{"compound": "Cd2Hg2S5Zn", "space_group": "#8", "method": "DFT-r2SCAN", "formation energy from the elements [eV atom⁻¹]": -0.61}
{"compound": "CaPb2Te3", "space_group": "#164", "method": "DFT (LDA)", "remark": "doubtful: it includes the strain energy of another functional's geometry", "formation energy from the elements [eV atom⁻¹]": -0.78}
{"compound": "BiIn2P", "space_group": "#122", "method": "DFT (LDA)", "formation energy from the elements [eV atom⁻¹]": -0.08}
{"compound": "BaIrS2", "space_group": "#63", "method": "DFT-HSE06", "remark": "doubtful: it includes the strain energy of another functional's geometry", "formation energy from the elements [eV atom⁻¹]": -1.25}
{"compound": "HgMg2Te4Zn", "space_group": "#156", "method": "DFT-r2SCAN", "formation energy from the elements [eV atom⁻¹]": -0.69}
{"compound": "BNi2Pt", "space_group": "#63", "method": "AM05", "remark": "doubtful: it includes the strain energy of another functional's geometry", "formation energy from the elements [eV atom⁻¹]": -0.30}
{"compound": "OSeSr2", "space_group": "#63", "method": "GAM", "formation energy from the elements [eV atom⁻¹]": -1.93}
{"compound": "As5Ba3Hf3P", "space_group": "#8", "method": "DFT-HSE06", "formation energy from the elements [eV atom⁻¹]": -1.24}
{"compound": "RbSc5Se8", "space_group": "C2/m", "method": "PET-OMat-S (machine-learned potential)", "formation energy from the elements [eV atom⁻¹]": -1.69}
{"compound": "Ba3CaO6Sr2", "space_group": "#189", "method": "DFT-r2SCAN", "formation energy from the elements [eV atom⁻¹]": -2.84}
{"compound": "Zn3SeTe2", "space_group": "P63mc", "method": "DFT-PBEsol", "formation energy from the elements [eV atom⁻¹]": -0.46}
{"compound": "ZnTiO3", "space_group": "P-1", "method": "optB86b-vdW", "remark": "doubtful: it includes the strain energy of another functional's geometry", "formation energy from the elements [eV atom⁻¹]": -2.44, "experimental value": "ZnTiO3 (R-3): formation enthalpy -309.1 kcal/mol, or -2.681 eV/atom (298 K)"}
{"compound": "CoNbTe2", "space_group": "#64", "system": "two-dimensional crystal, 1-layer", "method": "MACE-MPA-0 (machine-learned potential)", "remark": "doubtful: it includes the strain energy of another functional's geometry", "formation energy from the elements [eV atom⁻¹]": -0.39}
{"compound": "Nb2PdPtGe2", "space_group": "Pmc21", "method": "DFT-r2SCAN", "formation energy from the elements [eV atom⁻¹]": -0.56}
{"compound": "Co2Si3Ti3", "space_group": "#63", "method": "MACE-MPA-0 (machine-learned potential)", "formation energy from the elements [eV atom⁻¹]": -0.79}
{"compound": "CdCu2S4Si", "space_group": "#121", "method": "DFT (LDA)", "formation energy from the elements [eV atom⁻¹]": -0.65}
{"compound": "ScRhPtIn", "space_group": "I-4m2", "method": "optB88-vdW", "remark": "doubtful: it includes the strain energy of another functional's geometry", "formation energy from the elements [eV atom⁻¹]": -0.90}
{"compound": "Br10Rb3S2Ta2Tl", "space_group": "#25", "method": "PET-MAD-S 1.6 (machine-learned potential)", "formation energy from the elements [eV atom⁻¹]": -1.51}
{"compound": "BrCdI5InRb", "space_group": "#1", "method": "MACE-MPA-0+D3(BJ) (machine-learned potential)", "remark": "doubtful: it relaxed to a cell whose proportions differ from the given one's by over 8%", "formation energy from the elements [eV atom⁻¹]": -1.10}
{"compound": "CoW", "space_group": "#194", "method": "SevenNet-0 (machine-learned potential)", "formation energy from the elements [eV atom⁻¹]": -0.07}
{"compound": "Ba3Sc4O9", "space_group": "R-3m", "method": "DFT-PBEsol", "formation energy from the elements [eV atom⁻¹]": -3.34}
{"compound": "CaCuIn", "space_group": "#189", "method": "DFT-r2SCAN", "formation energy from the elements [eV atom⁻¹]": -0.34}
{"compound": "Ca3Ge5P6Sn", "space_group": "#8", "method": "rev-vdW-DF2", "formation energy from the elements [eV atom⁻¹]": -0.50}
{"compound": "CuPd3Zn", "space_group": "#63", "method": "r²SCAN+SOC", "remark": "doubtful: it includes the strain energy of another functional's geometry", "formation energy from the elements [eV atom⁻¹]": -0.34}